Q: What does r²SCAN give for Cr5Al2CN2 in R-3m (remark: not the ground state)?
A: The DOS near E_F (about ±0.2 eV) is 0.366 states/eV per atom, the spin polarization near E_F is -19.14 % and the highest spin magnetic moment among all atomic sites is 2.530 μ_B.

Q: What does LDA give for MoAu in Pm-3m?
A: The DOS near E_F (about ±0.2 eV) is 1.574 states/eV per atom and the average Fermi velocity is 3.542 10⁵ m/s.